Within ωB97X-D3(BJ), the SiCl4 + CH3 → SiCl3 + CH3Cl TS (abstraction, gas phase) (doublet pathway) is found to have a magnitude of the imaginary frequency of 404 cm-1, a total Hirshfeld charge on the first reactant's atoms of -0.09 e and a net spin population on the first reactant's atoms of 0.67.
Within ωB97X-D3(BJ), the TS for the gas-phase reaction of HfCl4 with cyclo[CH2SiH2CH2SiH2] to give Hf(CH2SiH2CH2SiH2Cl)Cl3 (singlet path; second reactant: a molecular model of a carbosilane ring of two Si; surface modeled: a low-k organosilicate) (remark: another of the model's groups binds in the highest saddle, which may lie too low) is found to have a magnitude of the imaginary frequency of 173 cm-1, a Hf-Si distance (additional bond between the two reactants) of 2.82 Å, a Hf-Si Mayer bond order (additional bond between the two reactants) of 0.27, a Hf-H distance (additional bond between the two reactants) of 2.20 Å, a Hf-H Mayer bond order (additional bond between the two reactants) of 0.20 and a total Hirshfeld charge on the first reactant's atoms of -0.12 e.
the transition state for gas-phase abstraction from AlH(CH3)2 by atomic hydrogen to give AlH(CH2)(CH3) and H2 (doublet pathway) was studied in ωB97X-D3(BJ), where its magnitude of the imaginary frequency equals 1448 cm-1, its total Hirshfeld charge on the first reactant's atoms equals 0.02 e and its net spin population on the first reactant's atoms equals 0.56.
Within ωB97X-D3(BJ), the transition state of the gas-phase silylation Mo(N(CH3)2)4 + SiH4 → Mo(N(CH3)2)3(SiH3) + HN(CH3)2 (on the S = 1 surface) is found to have a magnitude of the imaginary frequency of 1315 cm-1, a Mo-H distance (additional bond between the two reactants) of 2.01 Å, a Mo-H Mayer bond order (additional bond between the two reactants) of 0.21, a total Hirshfeld charge on the first reactant's atoms of 0.15 e and a net spin population on the first reactant's atoms of 1.96.